First-principles data

According to DD-RSH-CAM, Zr on C's site in 3C-SiC [F-43m] has a shortest Zr–C bond length, q = +1 of 2.32 Å, an off-center distance of the Zr dopant, charge state +1 of 0.98 Å, a shortest Zr–Si bond length, q = 0 of 2.34 Å and an off-center distance of the Zr dopant, charge state 0 of 1.01 Å.